{"formula": "monoclinic AlGaIn₆N₈", "sg": "Pm", "case": "neutral Va_N center (site 8 of 8), 32-atom cell, from the pure elements", "xc": "PET-OMat-S (machine-learned potential)", "defect formation enthalpy ΔHf [eV]": 0.98}
{"formula": "LaZrNO2", "sg": "Pnma", "case": "neutral O vacancy, 40-atom cell, from the pure elements", "xc": "DFT-PBEsol", "defect formation enthalpy ΔHf [eV]": 6.38}
{"formula": "monoclinic AlGa₅N₂P₄", "sg": "Cm", "case": "neutral P_Ga center (site 1 of 5), 36-atom cell, from the pure elements", "xc": "DFT (LDA)", "remark": "doubtful: it includes the strain energy of another functional's geometry", "defect formation enthalpy ΔHf [eV]": 2.27}
{"formula": "tetragonal FeNiZn₂", "sg": "P4mm", "case": "neutral Ni_Zn center (next to 4 Fe and 8 Zn), 32-atom cell, from the pure elements", "xc": "DFT-r2SCAN", "remark": "doubtful", "defect formation enthalpy ΔHf [eV]": -0.18}
{"formula": "orthorhombic N₃ScY₂", "sg": "Cmc2₁", "case": "neutral Va_Y center, 36-atom cell, from the pure elements", "xc": "DFT-HSE06", "remark": "doubtful: it includes the strain energy of another functional's geometry", "defect formation enthalpy ΔHf [eV]": 10.93}
{"formula": "tetragonal AgCl₂Cs", "case": "neutral Va_Cs center, 32-atom cell, from the pure elements", "xc": "DFT-r2SCAN", "defect formation enthalpy ΔHf [eV]": 4.60}
{"formula": "Ce2NiGa10", "sg": "I4/mmm", "case": "neutral Ga vacancy (site 1 of 4), 26-atom cell, from the pure elements", "xc": "PET-OMat-S (machine-learned potential)", "defect formation enthalpy ΔHf [eV]": 0.18}
{"formula": "Sb4SSeTe4", "sg": "R3m", "case": "neutral Se interstitial, 40-atom cell, from the pure elements", "xc": "r²SCAN+D3(BJ)", "defect formation enthalpy ΔHf [eV]": 2.08}
{"formula": "monoclinic AlGa₄P₃Sb₂", "sg": "Cm", "case": "neutral P_Ga center (site 2 of 4), 30-atom cell, from the pure elements", "xc": "r²SCAN+D3(BJ)+SOC", "defect formation enthalpy ΔHf [eV]": 2.25}
{"formula": "tetragonal HfN₂Zn", "sg": "I4̄2d", "case": "neutral Hf_Zn center, 32-atom cell, from the pure elements", "xc": "PET-OMat-S (machine-learned potential)", "defect formation enthalpy ΔHf [eV]": -1.81}
{"formula": "ZrNb2MoS8", "sg": "P3m1", "case": "neutral S vacancy (site 6 of 8), 36-atom cell, from the pure elements", "xc": "DFT (LDA)", "remark": "doubtful: it includes the strain energy of another functional's geometry", "defect formation enthalpy ΔHf [eV]": 3.44}
{"formula": "monoclinic N₂OZr₈", "sg": "C2/m", "case": "neutral Va_Zr center (12-fold site), 33-atom cell, from the pure elements", "xc": "PET-MAD-S 1.6 (machine-learned potential)", "defect formation enthalpy ΔHf [eV]": 2.63}
{"formula": "monoclinic InN₇Sc₅Y", "sg": "Cm", "case": "neutral Va_N center (site 7 of 7), 28-atom cell, from the pure elements", "xc": "DFT-r2SCAN", "defect formation enthalpy ΔHf [eV]": 4.18}
{"formula": "Zr2Ru3In", "sg": "P4/mmm", "case": "neutral In-on-Ru antisite (next to 4 In, 6 Ru and 4 Zr), 24-atom cell, from the pure elements", "xc": "DFT-r2SCAN", "remark": "doubtful", "defect formation enthalpy ΔHf [eV]": 1.46}
{"formula": "hexagonal C₂Nb₄SSn", "sg": "P6̄m2", "case": "neutral Va_Sn center, 32-atom cell, from the pure elements", "xc": "DFT-HSE06", "remark": "doubtful: it includes the strain energy of another functional's geometry", "defect formation enthalpy ΔHf [eV]": 1.71}
{"formula": "rhombohedral Al₂N₃Ti₅", "sg": "R3̄m", "case": "neutral Va_Ti center (site 1 of 3), 40-atom cell, from the pure elements", "xc": "DFT-r2SCAN", "defect formation enthalpy ΔHf [eV]": 3.59}
{"formula": "rhombohedral As₂BaCu₄", "sg": "R3̄m", "case": "neutral Va_Cu center (13-fold site), 28-atom cell, from the pure elements", "xc": "DFT-r2SCAN", "remark": "doubtful: it includes the strain energy of another functional's geometry", "defect formation enthalpy ΔHf [eV]": 0.02}
{"formula": "orthorhombic CsF₇Sc₂", "sg": "Cmmm", "case": "neutral Fᵢ center, 30-atom cell, from the pure elements", "xc": "MS-PBEl", "remark": "doubtful: it includes the strain energy of another functional's geometry", "defect formation enthalpy ΔHf [eV]": 0.54}
{"formula": "monoclinic Pb₃S₅Zn₂", "sg": "C2/m", "case": "neutral Hᵢ center, 30-atom cell, from the pure elements", "xc": "optPBE-vdW", "remark": "doubtful: it includes the strain energy of another functional's geometry", "defect formation enthalpy ΔHf [eV]": 1.03}
{"formula": "tetragonal MnNa₂Se₄Sn", "sg": "I4̄", "case": "neutral Va_Na center (site 1 of 2), 32-atom cell, from the pure elements", "xc": "DFT-PBEsol", "defect formation enthalpy ΔHf [eV]": 2.03}
{"formula": "Sc5TiRu6", "sg": "Cmmm", "case": "neutral Ru vacancy (next to 6 Ru, 6 Sc and 2 Ti), 36-atom cell, from the pure elements", "xc": "DFT-r2SCAN", "defect formation enthalpy ΔHf [eV]": 1.62}
{"formula": "tetragonal MoNTi", "sg": "P4/nmm", "case": "neutral Va_Ti center, 24-atom cell, from the pure elements", "xc": "DFT-r2SCAN", "defect formation enthalpy ΔHf [eV]": 4.19}
{"formula": "oxide argyrodite BrLi₆O₅P", "case": "neutral Va_Br center, 52-atom cell, from the pure elements", "xc": "SevenNet-l3i5 (machine-learned potential)", "defect formation enthalpy ΔHf [eV]": 3.40}
{"formula": "monoclinic MoS₈TaW₂", "sg": "Cm", "case": "neutral Mo_W center (site 2 of 2), 24-atom cell, from the pure elements", "xc": "r²SCAN+D3(BJ)", "defect formation enthalpy ΔHf [eV]": -0.19}
{"formula": "monoclinic C₂GeSi₁₁", "sg": "Cm", "case": "neutral Va_Si center (site 11 of 11), 28-atom cell, from the pure elements", "xc": "DFT-PBEsol", "defect formation enthalpy ΔHf [eV]": 2.38}
{"formula": "tetragonal Al₅LaRh", "sg": "P4/mmm", "case": "neutral Hᵢ center, 28-atom cell, from the pure elements", "xc": "DFT-HSE06", "remark": "doubtful: it includes the strain energy of another functional's geometry", "defect formation enthalpy ΔHf [eV]": 0.15}
{"formula": "trigonal CsKNaP", "sg": "P3̄m1", "case": "neutral K_Na center, 32-atom cell, from the pure elements", "xc": "PBEsol+D3", "remark": "doubtful: it includes the strain energy of another functional's geometry", "defect formation enthalpy ΔHf [eV]": 0.20}
{"formula": "MgHg3Se2Te2", "sg": "Pmm2", "case": "neutral Cu interstitial, 32-atom cell, from the pure elements", "xc": "PET-OMAD-S (machine-learned potential)", "defect formation enthalpy ΔHf [eV]": 0.84}
{"formula": "trigonal Al₂As₃Ga₄Sb₃", "sg": "P3m1", "case": "neutral Ga_As center (site 3 of 3), 36-atom cell, from the pure elements", "xc": "r²SCAN+rVV10", "remark": "doubtful: it includes the strain energy of another functional's geometry", "defect formation enthalpy ΔHf [eV]": 2.54}
{"formula": "rhombohedral AuK₃Se₂", "sg": "R3̄c", "case": "neutral Va_Au center, 24-atom cell, from the pure elements", "xc": "DFT-HSE06", "defect formation enthalpy ΔHf [eV]": 1.96}
{"formula": "tetragonal IrLa₂Ni₃Sn₄", "sg": "P4̄m2", "case": "neutral Va_La center, 30-atom cell, from the pure elements", "xc": "r²SCAN+rVV10+SOC", "remark": "doubtful: it includes the strain energy of another functional's geometry", "defect formation enthalpy ΔHf [eV]": 4.67}
{"formula": "rhombohedral Ag₃KNa₂P₂", "sg": "R3̄m", "case": "neutral Hᵢ center, 32-atom cell, from the pure elements", "xc": "PET-OMAD-S+D3(BJ) (machine-learned potential)", "defect formation enthalpy ΔHf [eV]": 0.37}